DFT results

| crystal | symmetry | system | functional | remark | result |
|---|---|---|---|---|---|
| Cs2TeI4 | I4/mmm, tetragonal | (101) face, 6.4 Å thick film | HSE06 | - | average distance from each atom to its closest neighbor 3.240 Å; film thickness measured between the outermost atomic centers 3.361 Å; shortest nearest-neighbor distance 2.975 Å |
| RePbF6 | R-3, rhombohedral | neutral F self-interstitial, supercell of 32 atoms | DD-r2SCANH | - | calculated max. energy gap near EF 4.264 eV; calculated E_gap (HOMO-LUMO) 0.000 eV; net spin magnetisation per cell 11 Bohr magnetons; largest atomic spin magnetic moment 1.734 Bohr magnetons |
| In2NiGeO6 | R3, rhombohedral | neutral Ge antisite on the Ni site, supercell of 40 atoms | PBEsol | - | calculated E_gap (HOMO-LUMO) 0.194 eV |
| Co3AgCu2 | P3m1 | (11-20) surface, 3.8 Å film | PBEsol | - | surface energy γ 1.98 J/m^2 |
| ordered PdGe0.5Si0.5 | P4mm, tetragonal | (110) face, 14.5 Å thick film | HSE06 | doubtful | workfunction 4.72 eV |
| wolframite-type TaScO4 | - | (110) face, 11.0 Å thick film | r2SCAN | - | electron affinity (EA) 2.93 eV |
| ordered BiSe1.75S0.25 | Cm, monoclinic | - | r2SCAN+D3(BJ) | - | enthalpy of formation -0.35 eV per atom |
| Ta2HfK3O9 | P-3m1, trigonal | substitutional W impurity at the Ta site, substituted fraction x = 1/6 | SCAN+rVV10 | - | mean density of states in a window of roughly ±0.4 eV centred on EF 0.353 states/eV per atom |
| MnY6As2 | P-62m, hexagonal | (10-10) face, 13.5 Å thick film | r2SCAN | - | mean density of states in a window of roughly ±0.2 eV centred on EF 0.543 states/eV per atom; degree of spin polarisation around EF 11.69 %; largest atomic spin magnetic moment 3.818 Bohr magnetons |
| Al2PtRhLa | P4/nmm, tetragonal | neutral Pt vacancy, supercell of 30 atoms | MS-B86bl | - | mean density of states in a window of roughly ±0.4 eV centred on EF 0.577 states/eV per atom |
| NiAs-type AlP | - | neutral Al antisite on the P site, phosphorus-rich, 72 atoms/cell | PBEsol | doubtful | energy of formation 2.96 eV |
| LaAg4Zn8 | C2/m | neutral C interstitial, 26-atom cell | HISS | - | mean density of states in a window of roughly ±0.4 eV centred on EF 0.337 states/eV per atom |
| Ag3AsO4 | P-43n, cubic | substitutional Ga impurity at the As site, substituted fraction x = 1/4 | r2SCAN | - | mean density of states in a window of roughly ±0.4 eV centred on EF 0.424 states/eV per atom |
| GaSeF | Pnnm, orthorhombic | two-dimensional structure, number of layers: 2 | GW (G0W0@r2SCAN) | - | calculated minimum direct band gap 5.100 eV |
| TaTlSe3 | Pnma, orthorhombic | (010) face, 5.4 Å thick film | r2SCAN | - | valence band maximum below the vacuum level 6.08 eV |
| alpha-Zn3P2 | P42/nmc | Mo substituting for Zn (site 3 of 3), 1 in 24 | r2SCAN | - | energy of substitution 2.11 eV |
| Bi2AuPd3Sb6 | R-3, rhombohedral | (0001) face, 11.1 Å thick film | r2SCAN | - | surface energy γ 0.78 J/m^2 |
| Al2B6N5P3 | P3m1 | S substituting for P (site 1 of 3), 8.33% S | TM | doubtful | net spin magnetisation per cell 0.349 Bohr magnetons; largest atomic spin magnetic moment 0.005 Bohr magnetons |
| WN2 | P6422, hexagonal | (11-20) face, 6.8 Å thick film | PBEsol | - | surface energy γ 2.59 J/m^2 |
| michenerite (BiPdTe) | - | - | optB88-vdW | - | mean density of states in a window of roughly ±0.4 eV centred on EF 0.451 states/eV per atom |
| YNiGa | Pnma | (010) surface, 8.5 Å film | HSE06 | - | mean density of states in a window of roughly ±0.2 eV centred on EF 0.466 states/eV per atom |
| PdPt2RhSc4 | R-3m, rhombohedral | substitutional Al impurity at the Pt site, substituted fraction x = 1/8 | r2SCAN | - | energy of substitution 1.74 eV |
| Ga2NiRh3 | P-3m1, trigonal | - | PBEsol | - | enthalpy of formation -0.49 eV per atom |
| Zr5TeS3 | Cm, monoclinic | - | r2SCAN | - | mean nearest-neighbour (NN) distance of tellurium for a coordination number of 6 2.960 Å; mean nearest-neighbour (NN) distance of sulfur for a coordination number of 6 2.684 Å |